First-principles data

PBEsol gives the band of the rock of SiH3 bonded to Si (2 modes per cell) at the reacting site before the step SiH3* → SiH* + H2(g) (at two bonded surface atoms (Si-SiH3 and Si-H)) on otherwise hydrogen-covered silicon (110) face (1.3 nm² cell) (remark: not checked against measurements) an infrared intensity (per cell, field normal to the surface) of 1.4 km/mol.

PBEsol gives the band of the O-H stretch of OH bonded to Si (2 modes per cell) at the reacting site before the step O-H* + SiMe3Cl → O-SiMe3* + HCl on SiO$_{2}$ (amorphous, surface OH: 4.1 nm⁻²) (1.5 nm² cell) (remark: not checked against measurements; one small patch, and a learned potential made the glass) an infrared intensity (per cell, field normal to the surface) of 120 km/mol.